First-principles data

| crystal | symmetry | system | method | result |
|---|---|---|---|---|
| MgCd5O6 | Cm, no. 8 | - | HSE06@PBE | calculated smallest direct gap 1.356 eV |
| SnGe2Si3N8 | C2, no. 5 | (001) in-plane biaxial strain of -2% | GGA-PBEsol | mean electron effective mass 0.35 m_e |
| BaTeF6 | Fdd2, no. 43 | uniaxial strain ε = +2% along [010] | GGA-PBEsol | energy relative to the unstrained cell 0.785 meV/atom; uniaxial stress, positive in tension 1.095 GPa |
| SnGe2SiO8 | C2/m, no. 12 | - | GGA-PBEsol | mean electron effective mass 0.26 m_e |
| CuCr4AlTe8 | F-43m | +2.4% uniaxial strain along [110] | GGA-PBE | largest spin moment on one atom 2.982 μB; energy relative to the unstrained cell 2.742 meV/atom; uniaxial stress, positive in tension 1.421 GPa |
| ScCuOS | Pmm2, no. 25 | - | MACE-MPA-0 (machine-learned potential) | lowest optical phonon at the zone centre (negative if imaginary) 103.0 cm⁻¹ |
| RuCoCu4Al6 | P2/m, no. 10 | at p = 6 GPa | GGA-PBEsol | longest distance from Al to its first shell of neighbours 3.093 Å; change in volume -4.024 % |
| Mg3SeTe2 | P3m1, no. 156 | - | GGA-PBEsol | static dielectric constant 7.9 |